formula, symmetry, system, functional, remark, result
amorphous In-Zn-O with In:Zn = 1:2, -, "O atom (bonded to 1 In and 3 Zn; 2.77 Å from the defect) at interstitial H (charge -1; as H on metal; nearest metals Zn at 1.7 Å, Zn at 1.7 Å, Zn at 2.6 Å, Zn at 2.7 Å and Zn at 2.9 Å)", LAK on r²SCAN geometries, such values missed their lab check; a learned potential made the glass; usually not the lowest form at this charge; includes a lasting rearrangement of the glass, quadrupole coupling C_Q of ¹⁷O 2.38 MHz
monoclinic HfO2, P2_1/c, "substitutional La impurity at the Hf site adjacent to a substitutional Zr impurity at the Hf site (La_Hf–Zr_Hf), charge 0, spin 1/2, about C1 symmetry, nucleus: Hf with 7 O at 2.02 to 2.46 Å, 2.04 Å from the atom with the most spin", HSE, -, net spin on the atom (in its Voronoi cell) -0.014 electrons; net s spin on the atom (in its PAW sphere) -0.001 electrons; net p spin on the atom (in its PAW sphere) -0.001 electrons; net d spin on the atom (in its PAW sphere) -0.014 electrons
F-decorated V_N near the interface between Si3N4 and the polar GaN surfaces, -, "6.0 Å deep in GaN, interface 2, N-face (000-1) GaN/Si3N4", HSE, one site in one model, "net spin moment (charge state +2) 0.00 μB; length of the F atom's shortest bond, to Ga (charge state +2) 2.166 Å; intrinsic atomic orbital (IAO) charge of the F atom (charge state +2) -0.44 e"
"SiH2Cl2 adsorbed on hydroxylated α-Al2O3(0001), with 5.1 terminal OH and 5.1 bridging OH per nm²", -, "coverage 0.73 per nm², intact", RPBE-D3//r²SCAN+rVV10, "not checked against measurements; at best metastable, as a reacted form is lower in r2SCAN+rVV10", adsorption energy (negative if bound) -0.36 eV
amorphous In-Ga-O with In:Ga = 1:2, -, "Ga atom (neighbours O at 1.79, 1.83 and 1.88 Å; H at 1.65 Å; nearest metal Ga at 2.96 Å; 1.65 Å from the defect) at an O vacancy holding two H (charge +2; as one H on metal and a hydroxyl; the missing O was bonded to 2 Ga; nearest metals Ga at 1.8 Å, Ga at 2.0 Å, Ga at 2.7 Å, In at 3.3 Å and In at 3.5 Å)", r²SCAN ΔSCF, "not checked against measurements; a learned potential made the glass; without the cell's charged background, about 0.2 eV higher per unit of positive charge", core-level Ga 2p binding-energy shift (relative to its element's mean in the defect-free film) 0.53 eV
"amorphous multicomponent oxide with In, Ga and Zn cations in a mole ratio of 2:3:1", -, "O atom (bonded to 2 In and 1 Ga; to 1 In, 1 Ga and 1 Zn without the defect; 2.42 Å from the defect) at an O vacancy (charge +2; the missing O was bonded to 3 In; nearest metals In at 2.2 Å, In at 2.4 Å, In at 2.7 Å, Ga at 2.8 Å and Zn at 3.3 Å)", r²SCAN, "not checked against measurements; a learned potential made the glass; without the cell's charged background, about 0.2 eV higher per unit of positive charge; with the core hole its sign may differ", initial-state O 1s binding-energy shift (relative to its element's mean in the defect-free film) -0.01 eV; initial-state O 1s binding-energy shift (relative to the same atom without the defect) 0.13 eV
4H-SiC, P63mc, "Be on C's site, 4H polytype, charge +3, spin 1/2, on the quasi-cubic site of C, about C1 symmetry, nucleus: C with 1 Be at 1.83 Å and 4 Si at 1.89 to 1.95 Å, 4.94 Å from the atom with the most spin", HSE, -, principal ¹³C hyperfine value (smallest in size) 28.9 MHz; principal ¹³C hyperfine value (middle in size) 29.2 MHz; principal ¹³C hyperfine value (largest in size) 48.9 MHz; core-polarization part of the isotropic ¹³C hyperfine coupling -6.34 MHz
Al2O3 on InGaZn4O7 (both amorphous), -, "O vacancy with added N (charge +2; spin moment 1 μB; 0.6 Å into the amorphous InGaZn4O7 from the interface; nearest its centre are N at 0.0 Å, O at 1.3 Å and Ga at 1.9 Å) in a stack", PBEsol on HSE06 geometries, atoms' shifts narrowly missed their lab check; one small model of the interface; includes a wider rearrangement of the stack, "initial-state O 1s binding-energy shift caused by the defect (one atom 1.3 Å from the defect's centre) 2.93 eV; initial-state Ga 2p binding-energy shift caused by the defect (one atom 1.9 Å from the defect's centre) -0.12 eV; initial-state Zn 2p binding-energy shift caused by the defect (one atom 2.0 Å from the defect's centre) 0.82 eV; initial-state O 1s binding-energy shift caused by the defect (one atom 2.6 Å from the defect's centre) 0.04 eV; initial-state Al 2p binding-energy shift caused by the defect (one atom 2.7 Å from the defect's centre) 0.53 eV; initial-state O 1s binding-energy shift caused by the defect (one atom 3.0 Å from the defect's centre, the 3rd highest in value of 3 sorts there) -0.03 eV"
amorphous In-Zn-O with In:Zn = 1:3, -, "Zn atom (bonded to 4 O; 3.03 Å from the defect) (the lower in coupling of 2 such) at an O vacancy (charge 0; the missing O was bonded to 4 Zn; nearest metals Zn at 1.2 Å, Zn at 1.5 Å, Zn at 2.6 Å, Zn at 3.0 Å and Zn at 3.0 Å)", r²SCAN, such values missed their lab check; a learned potential made the glass; it may ionize in a larger cell; includes a lasting rearrangement of the glass, quadrupole coupling C_Q of ⁶⁷Zn -18.5 MHz; field-gradient asymmetry η 0.23
amorphous In-Zn oxide (In:Zn = 2:1), -, "O atom (bonded to 2 In and 2 Zn; 2.80 Å from the defect) at an O vacancy holding one H (charge +1; as H on metal; the missing O was bonded to 2 In and 2 Zn; nearest metals Zn at 1.8 Å, Zn at 2.0 Å, In at 2.1 Å, In at 3.0 Å and In at 3.7 Å)", r²SCAN, "not checked against measurements; a learned potential made the glass; includes a lasting rearrangement of the glass; without the cell's charged background, about 0.2 eV higher per unit of positive charge; with the core hole its sign may differ", initial-state O 1s binding-energy shift (relative to its element's mean in the defect-free film) 0.01 eV; initial-state O 1s binding-energy shift (relative to the same atom without the defect) 0.02 eV
otherwise H-terminated Ge(001)-(2×1), -, "reaction Sb(CH3)3(g) → Sb(CH3)2* + CH3* (dissociative adsorption) at the two atoms of one dimer (bare Ge and bare Ge), surface cell area 2.56 nm²", HSE06-D3(BJ)//r²SCAN+rVV10, not checked against measurements, "adsorption energy before reaction (negative if bound) -1.70 eV; reaction energy (from the separated reactants to the product, at the best site found) -2.60 eV"
"amorphous multicomponent oxide with In, Ga and Zn cations in a mole ratio of 3:1:1", -, "O atom (bonded to 3 In and 1 Ga; 3.94 Å from the defect) at interstitial H (charge -1; as H on metal; nearest metals In at 1.8 Å, In at 2.0 Å, Ga at 3.2 Å, Zn at 3.3 Å and Ga at 3.5 Å)", r²SCAN, "not checked against measurements; a learned potential made the glass; usually not the lowest form at this charge; without the cell's charged background, about 0.2 eV higher per unit of positive charge; with the core hole its sign may differ", initial-state O 1s binding-energy shift (relative to its element's mean in the defect-free film) 0.49 eV; initial-state O 1s binding-energy shift (relative to the same atom without the defect) -0.03 eV
hydrogen-terminated silicon (100)-(2×1) with one hydrogen atom at each end of every dimer, -, "band of the rock of CH3 bonded to C (mixed with the rock of CH2 bonded to two C; rock of CH2 bonded to C and Si; one mode per cell) at the reacting site after the step Si-H* + Si(nPr)Cl3 → Si-Si(nPr)Cl2* + HCl, 1.2 nm² supercell", GGA-PBEsol, "not checked against measurements; the product may have lower forms; rough, from few k-points", "infrared intensity (per cell, summed over both in-plane directions) 9.5 km/mol"
"fluorinated monoclinic ZrO2(-111), with 18.0 F per nm²", -, "reaction Zr(py)* + pyridine(g) → Zr(py)2* (py = pyridine) at a top Zr atom (originally bonded to 6 F; already out on the surface, 6.4 Å from its lattice site), in a rebuilt form of the surface, 1.33 nm² cell", RPBE//r²SCAN+rVV10, "not checked against measurements; crowded by its periodic images; includes a rearrangement of the surface; the surface has many rebuilt forms, and lower ones may exist; the surface is metastable, as it has a lower form", reaction energy of the ligand's uptake -0.45 eV
antiferroelectric ZrPbO3, -, "substitutional Fe impurity at the Pb site (Fe_Pb), 4-fold oxygen-coordinated 4g site, mean bond distance 2.50 Å", r²SCAN with HSE06 band edges, less sure for a partly filled d or f shell; the host's gap is unsure; this method missed its lab check, transition level above valence band (+2/+1) 0.93 eV; transition level below conduction band (+2/+1) 2.92 eV; transition level above valence band (+1/0) 1.92 eV; transition level below conduction band (+1/0) 1.94 eV; transition level above valence band (0/-1) 3.08 eV; transition level below conduction band (0/-1) 0.77 eV
reactant complex of the gas-phase oxygen transfer MoCp(CO)(NO) + N2O → MoOCp(CO)(NO) + N2, -, spin singlet, ωB97M-V//ωB97X-D3(BJ) (ωB97X-V for some structures), not checked against measurements, enthalpy at 298 K relative to the separated reactants -95.4 kJ/mol
bare Ir(111) slab, -, "Cl atom (bonded to W, and to Ir of the surface; Cl-W 2.78 Å, Cl-surface Ir 2.38 Å) of intact adsorbed WOCl4, coverage = 0.98/nm2", r²SCAN ΔSCF on r²SCAN+rVV10 geometries, "not checked against measurements; partly dissociated, with a bond stretched by over 18%; at best metastable, as a reacted form is lower", "core-level Cl 2p3/2 binding-energy shift (relative to Cl bonded to W in gaseous WOCl4, after adding the adsorbate-free surface's work function) -2.76 eV; initial-state part of the Cl 2p3/2 shift (relative to Cl bonded to W in gaseous WOCl4, after adding the adsorbate-free surface's work function) -0.13 eV; final-state (screening) part of the Cl 2p3/2 shift (relative to Cl bonded to W in gaseous WOCl4, after adding the adsorbate-free surface's work function) -2.63 eV"
a single Sb adatom at a close-packed step of W(110), -, -, transition-state theory on r²SCAN+rVV10, this method missed its lab check on barriers; the slab's magnetism may be an artefact, rate per path of descending the step by a hop (25 °C) 0.027 s⁻¹; rate per path of descending the step by a hop (100 °C) 16 s⁻¹; rate per path of descending the step by a hop (250 °C) 24000 s⁻¹; rate per path of descending the step by a hop (400 °C) 1.3e+06 s⁻¹
α-GaN, -, "substitutional Be impurity at the Ga site adjacent to F in an interstitial position (Be_Ga–F_i), charge -1, Cs symmetry, local vibrational mode: the highest of 7, shared by the defect's Be and F", HSE06 at r²SCAN's lattice, -, harmonic wavenumber 835 cm-1
O incorporated interstitially just under the mixed Si–Ti termination of TiSi(210), -, "axes b < c < a, the most weakly bound atom of an adsorbed layer of 5.1 O atoms/nm² (5 per cell), with the others left on the surface, most stable site up to 2.15 Å deep", rev-vdW-DF2, -, vibrational frequency of O in the fixed host (lowest of three modes) 390 cm⁻¹; vibrational frequency of O in the fixed host (middle of three modes) 444 cm⁻¹; vibrational frequency of O in the fixed host (highest of three modes) 520 cm⁻¹
hexagonal La2O3, P-3m1, "vanadium (V, which isn't a vacancy) on La's site, net spin 1 μB at charge +1 and 2 μB at charge 0", HSE06 + one-dimensional multiphonon theory, "the host also self-traps holes; from an extrapolated curve; such values missed their lab check badly, and real capture can be far faster", direct multiphonon capture cross-section at 300 K (hole capture at charge 0) 1.5e-20 cm²; direct multiphonon capture cross-section at 150 K (hole capture at charge 0) 9.3e-22 cm²; direct multiphonon capture cross-section at 450 K (hole capture at charge 0) 1.7e-19 cm²; direct multiphonon capture coefficient at 300 K (hole capture at charge 0) 1.1e-13 cm³/s; activation energy of the capture cross-section near 300 K (hole capture at charge 0) 0.15 eV
silicon diffusion along the [001]-tilt Σ13 (510) symmetric grain boundary in bcc Mo, -, -, r²SCAN, this method missed its lab check; may depend on the cell's width, migration barrier of the Si interstitial or interstitialcy (along [1-50]) 4.40 eV
gaseous Sc(SMe)3, -, name: tris(methanethiolato)scandium, binary-encounter-Bethe (BEB) theory on Hartree-Fock orbitals with an ωB97M-V threshold, not checked against measurements, total electron-impact ionization cross section at 70 eV 23.8 Å²; total electron-impact ionization cross section at 100 eV 22.5 Å²; total electron-impact ionization cross section at 200 eV 17.1 Å²; total electron-impact ionization cross section at 500 eV 9.74 Å²; total electron-impact ionization cross section at 1000 eV 5.83 Å²
In substituting for Al close to the interface between amorphous Al2O3 and bixbyite In2O3(001), -, "d = 1.4 Å from interface 1 into a-Al2O3, local coordination 4 × O", TASK, one site in one model; shallow levels aren't counted, stable charge across the gap of bixbyite In2O3 0.00 e